DFT results

ωB97X-D3(BJ) run on gaseous RuCl2Br⁺, triplet, cation of: bromodichlororuthenium (remark: a ground state's spin is unsure) finished: Ru–Cl interatomic distance (central atom to ligand) = 2.091 angstrom, Ru–Br separation = 2.219 angstrom, Br–Ru–Cl angle = 119 deg, ∠Cl–Ru–Cl = 123 deg